When a ferroelectric Pca2_1 Hf0.5Zr0.5O2(001) film sandwiched between N-terminated TiN(111) electrodes under short-circuit conditions (8 cation planes thick, ordered alloy, rock-salt TiN strained to fit the film, abrupt single-domain model, polarization counted from cubic fluorite, with 1/2 O added for each outermost cation at its top interface, polarized away from the top interface, planes counted from the interface that the polarization points away from) is calculated with r2SCAN+rVV10 (remark: not checked against measurements; an electrode reconstructed), the out-of-plane polar cation-anion offset in cation plane 7 is 0.38 Å.
We ran r2SCAN+rVV10 on (0001)-oriented wurtzite-type Al0.67Sc0.33N between Ru(0001) electrodes at zero bias (10 cation planes thick, ordered alloy with zigzag chains of the rarer cation, hcp Ru strained to fit the film, abrupt single-domain model, planes counted from the interface that the polarization points away from) (remark: not checked against measurements) and found that its out-of-plane polar cation-anion offset in cation plane 7 is 0.51 Å, its out-of-plane polar cation-anion offset in cation plane 8 is 0.51 Å, its out-of-plane polar cation-anion offset in cation plane 9 is 0.50 Å and its out-of-plane polar cation-anion offset in cation plane 10 is 0.55 Å.
We ran r2SCAN+rVV10 on a tetragonal P4mm PbZr0.5Ti0.5O3(001) ferroelectric capacitor with Pd(001) electrodes under short-circuit boundary conditions (17 cation planes thick, ending in (Zr,Ti)O2, ordered alloy, fcc Pd strained to fit the film, abrupt single-domain model, planes counted from the interface that the polarization points away from) (remark: not checked against measurements) and found that its out-of-plane polar cation-anion offset in cation plane 7 is 0.32 Å, its out-of-plane polar cation-anion offset in cation plane 8 is 0.43 Å, its out-of-plane polar cation-anion offset in cation plane 9 is 0.32 Å, its out-of-plane polar cation-anion offset in cation plane 10 is 0.43 Å, its out-of-plane polar cation-anion offset in cation plane 11 is 0.32 Å and its out-of-plane polar cation-anion offset in cation plane 12 is 0.43 Å.
When a tetragonal P4mm PbZr0.5Ti0.5O3(001) ferroelectric capacitor with Cr(001) electrodes under short-circuit boundary conditions (17 cation planes thick, ending in (Zr,Ti)O2, ordered alloy, bcc Cr strained to fit the film, abrupt single-domain model, planes counted from the interface that the polarization points away from) is calculated with r2SCAN+rVV10 (remark: not checked against measurements), the out-of-plane polar cation-anion offset in cation plane 7 is 0.34 Å, the out-of-plane polar cation-anion offset in cation plane 8 is 0.45 Å, the out-of-plane polar cation-anion offset in cation plane 9 is 0.34 Å, the out-of-plane polar cation-anion offset in cation plane 10 is 0.45 Å, the out-of-plane polar cation-anion offset in cation plane 11 is 0.34 Å and the out-of-plane polar cation-anion offset in cation plane 12 is 0.46 Å.
We ran r2SCAN+rVV10 on a wurtzite Al0.86B0.14N(0001) capacitor with short-circuited Al(111) electrodes (8-cation-layer monodomain film, minority cations ordered in zigzag chains, sharp interfaces, fcc Al electrodes strained to the film lattice, layer index increasing in the direction of the polarization) (remark: not checked against measurements; the electrode is strained by up to 5.2%; an electrode reconstructed) and found that its out-of-plane polar cation-anion offset in cation plane 7 is 0.56 Å and its out-of-plane polar cation-anion offset in cation plane 8 is 0.59 Å.
When a shorted capacitor of wurtzite Al0.67Sc0.33N (0001) between Ti-ended TiN(111) electrodes (8 cation planes thick, ordered alloy with zigzag chains of the rarer cation, rock-salt TiN strained to fit the film, single domain, with 1/3 O added for each outermost cation at its top interface, polarized toward the top interface, planes counted from the interface that the polarization points away from) is calculated with r2SCAN+rVV10 (remark: not checked against measurements; the electrode is strained by up to 5.6%), the out-of-plane polar cation-anion offset in cation plane 7 is 0.52 Å and the out-of-plane polar cation-anion offset in cation plane 8 is 0.56 Å.
When a shorted capacitor of wurtzite AlN (0001) between Ru(0001) electrodes (8 cation planes thick, hcp Ru strained to fit the film, abrupt single-domain model, with 1/3 N removed for each outermost cation at its top interface, polarized toward the top interface, planes counted from the interface that the polarization points away from) is calculated with r2SCAN+rVV10 (remark: not checked against measurements), the out-of-plane polar cation-anion offset in cation plane 7 is 0.51 Å.
When a shorted capacitor of tetragonal (P4mm) PbTiO3 (001) on SrO-ended SrRuO3(001) and under Ir(001) (17 cation planes thick, ending in TiO2, cubic perovskite SrRuO3 and fcc Ir strained to fit the film, abrupt single-domain model, polarized away from the top interface, reached by spontaneous reversal from the opposite polarity, planes counted from the interface that the polarization points away from) is calculated with r2SCAN+rVV10 (remark: not checked against measurements), the out-of-plane polar cation-anion offset in cation plane 7 is 0.28 Å, the out-of-plane polar cation-anion offset in cation plane 8 is 0.36 Å, the out-of-plane polar cation-anion offset in cation plane 9 is 0.28 Å, the out-of-plane polar cation-anion offset in cation plane 10 is 0.36 Å, the out-of-plane polar cation-anion offset in cation plane 11 is 0.28 Å and the out-of-plane polar cation-anion offset in cation plane 12 is 0.36 Å.
We ran r2SCAN+rVV10 on a metal–ferroelectric–metal stack (P4mm PbZr0.5Ti0.5O3 (001) film, CoAl (001) electrodes with Co termination, short-circuited) (17 cation planes thick, ending in (Zr,Ti)O2, ordered alloy, CsCl-type CoAl strained to fit the film, abrupt single-domain model, planes counted from the interface that the polarization points away from) (remark: not checked against measurements) and found that its out-of-plane polar cation-anion offset in cation plane 7 is 0.32 Å, its out-of-plane polar cation-anion offset in cation plane 8 is 0.42 Å, its out-of-plane polar cation-anion offset in cation plane 9 is 0.32 Å, its out-of-plane polar cation-anion offset in cation plane 10 is 0.42 Å, its out-of-plane polar cation-anion offset in cation plane 11 is 0.32 Å and its out-of-plane polar cation-anion offset in cation plane 12 is 0.42 Å.
When a shorted capacitor of tetragonal (P4mm) PbZr0.5Ti0.5O3 (001) between TiN(001) electrodes (16 cation planes thick, ending in (Zr,Ti)O2 below and PbO above, ordered alloy, rock-salt TiN strained to fit the film, abrupt single-domain model, polarized toward the top interface, planes counted from the interface that the polarization points away from) is calculated with r2SCAN+rVV10 (remark: not checked against measurements; the electrode is strained by up to 5.5%), the out-of-plane polar cation-anion offset in cation plane 7 is 0.36 Å, the out-of-plane polar cation-anion offset in cation plane 8 is 0.49 Å, the out-of-plane polar cation-anion offset in cation plane 9 is 0.36 Å, the out-of-plane polar cation-anion offset in cation plane 10 is 0.49 Å, the out-of-plane polar cation-anion offset in cation plane 11 is 0.36 Å and the out-of-plane polar cation-anion offset in cation plane 12 is 0.49 Å.
When a wurtzite Al0.67Sc0.33N(0001) capacitor with short-circuited Mo(110) electrodes (8 cation planes thick, ordered alloy with zigzag chains of the rarer cation, bcc Mo strained to fit the film, abrupt single-domain model, with Al in place of the metal of the electrode's first plane at its top interface, polarized away from the top interface, planes counted from the interface that the polarization points away from) is calculated with r2SCAN+rVV10 (remark: not checked against measurements; an electrode reconstructed), the out-of-plane polar cation-anion offset in cation plane 7 is 0.53 Å and the out-of-plane polar cation-anion offset in cation plane 8 is 0.56 Å.